First-principles data

| Formula | Space group | System | Theory | Work function [eV] |
|---|---|---|---|---|
| Sn4Ge3 | C2/m | (001) surface, 6.1 Å film | optB88-vdW | 4.04 |